Simulation summary

| Compound | Space group | Method | Remark | ΔH_mix relative to Fe7Co5Ni2 (Cmmm) and Fe7Co5Pt2 (Cmmm) [meV per atom] |
|---|---|---|---|---|
| intermetallic Fe7Co5NiPt | Amm2, no. 38 | DFT-PBE | doubtful: the cell and its end members may not have kept one structure | 3.815 |